Calculated properties

crystal  symmetry  method  mean atomic volume [Å3/atom]
LuRuSi  Pnma  DFT-PBE  17.3
Ca2FeN2  C2/m, no. 12  DFT-r2SCAN  15.6